First-principles data

r²SCAN+rVV10//rev-vdW-DF2 predicts that the elementary step CH3C(CH3)N* + * → CH3C(CH2)N* + H* on Mo3Si(110) with Si termination (remark: not checked against measurements) has a ΔE_rxn (species adsorbed separately) of 0.17 eV.
r²SCAN+rVV10//rev-vdW-DF2 gives the loss of one O atom from adsorbed COOH to the Rh(111) surface, leaving COH* and O* (remark: not checked against measurements; the slab's lower magnetic state isn't used) a ΔE_rxn (species adsorbed separately) of -0.14 eV.
r²SCAN on r²SCAN+rVV10 geometries predicts that the reaction B-C + H2O → B-OH + H-C of one molecule with one B-C bond in H-containing amorphous SiBCN (8 at.% H, simulated as Si28B24N54C8H10) (single representative site, B-C length 1.61 Å, attacked B coordination 2 N + 1 C, leaving C coordination 1 B + 3 Si, angles at C of 102, 110 and 132 deg to the bond) (remark: the same calculation in r2SCAN+rVV10 missed its lab check on reaction energies; the glass is a bond-switching model; this glass's gap and easiest reactions may be those of defects) has a ΔE_r with respect to the isolated gas molecule and the empty glass host (exothermic if < 0) of -0.85 eV.
RPBE//rev-vdW-DF2 predicts that AlF* + H* → Al* + HF* on the Mo(321) surface (remark: this method puts whole depositions too far uphill) has a ΔE_rxn (species adsorbed separately) of 2.02 eV.